According to PBEsol, trigonal CaSnSeO6 [P312, #149] has a min. optical phonon freq. at Γ (imag. as negative) of 124.7 cm-1, a one-third of the trace of the high-frequency dielectric tensor of 3.739, a directionally averaged long-wavelength refractive index of 1.934 and an extraordinary minus ordinary refractive index of -0.201.
According to r2SCAN, hexagonal BaRh3Sn2 [P6/mmm, #191] has a unit-cell parameter a of 6.077 Å, a unit cell dimension c of 3.963 Å, a density of 8.954 g/cm³, a mean NN distance of 2.790 Å, a minimum first-shell coordination distance d_min of Ba of 3.508 Å and a first-shell Ba bond distance (max.) of 3.963 Å.